First-principles data

* Cu3Au-type PdCu<sub>3</sub>: LAK (remark: not checked against measurements) combined area of the spin-up and spin-down Fermi surfaces 37.8 Å⁻², v<sub>F</sub> (Fermi-surface average) 8.85 ×10⁵ m/s, density of states at the Fermi level 0.371 states/(eV atom)
* [Pd(H<sub>2</sub>O)<sub>4</sub>]²⁺ + C<sub>6</sub>H<sub>5</sub>N<sub>3</sub> ⇌ [Pd(C<sub>6</sub>H<sub>5</sub>N<sub>3</sub>)(H<sub>2</sub>O)<sub>3</sub>]²⁺ + H<sub>2</sub>O in water, ligand, in any protonation state: benzotriazole: PBE0-D3(BJ)/SMD//B3LYP-D4 with 12 explicit outer waters (remark: the same calculation in ωB97M-V/SMD missed its lab check; the method's mean absolute error on like measurements is 2.2 log units; a structure keeps a stray imaginary mode) decadic logarithm of the complexation constant at 25 °C 8.1
* polar orthorhombic HfO<sub>2</sub> (space group Pca2₁), clamped to the polar phase's (111) plane at +1% biaxial strain, in its own lowest orientation: HSE06 on r2SCAN+rVV10 geometries (remark: not checked against measurements) film energy relative to the polar orthorhombic phase (Pca2_1) film 0.0 meV per formula unit
* amorphous InGaZnO4 with 6.9 OH per nm², Al atom (bonded to 3 C, and to O of the surface) of intact adsorbed AlMe3, coverage 0.86 per nm²: r2SCAN ΔSCF on r2SCAN+rVV10 geometries (remark: its lab check passed, but had no case like this; one small patch, and a learned potential made the glass; the surface is metastable, as it has a lower form; its calibration, in a metal, may not carry over; at best metastable, as a reacted form is lower) BE(Al 2p3/2) relative to E<sub>vac</sub> of the surface prior to adsorption (single-line experimental calibration) 77.00 eV
* dissociation of adsorbed CoH(PF<sub>3</sub>) into adsorbed Co(PF<sub>3</sub>) and H on the Co/Si-terminated CoSi(100) surface: rev-vdW-DF2 (remark: this method puts whole depositions too far uphill) surface reaction energy ΔE, each adsorbate in its own cell 0.43 eV
* aqueous-phase scission of the boron–oxygen bond in B(OH)<sub>2</sub>-OB(OH)<sub>2</sub> (a molecular model for B<sub>2</sub>O<sub>3</sub>) by HF, 3 further explicit waters, etchant at 1 mol/L, an alternative to the lowest path found, associative path: r2SCAN-D4/SMD//B3LYP-D4 (remark: this method missed its lab check) Gibbs free energy of activation ΔG‡ at 25 °C for the greatest climb from the reactants or any previously reached minimum 50.0 kJ/mol
* clean W(110), MoF6 adsorbed on a full inhibitor layer of acetylacetone (enol) (bound by Hacac → C5H7O2* + ½ H2; 2.7 per nm²), less one molecule per cell,, 1.48 nm² cell: optB88-vdW//r2SCAN+rVV10 (remark: not checked against measurements) non-dissociative adsorption energy (negative if bound) -3.42 eV
* aqueous conversion of [Y(C6H4O2)(H2O)7]⁺ (capped square antiprismatic, singlet, ligand bound by 2 phenolic O) to [Y(C6H4O2)(H2O)5]⁺ (pentagonal bipyramidal, singlet, ligand bound by 2 phenolic O), balanced by liquid water; ligand, in any protonation state: catecholate: LC-ωPBE-D3(BJ)/SMD//B3LYP-D4 with no outer waters (remark: not checked against measurements) standard Gibbs energy change (ΔG°, 25 °C) -24.5 kJ/mol